Computed values

Calculations on HoAsS (Pnma) with DFT (PBE) yield a shear modulus of elasticity of 58 GPa and an E-modulus of 141 GPa.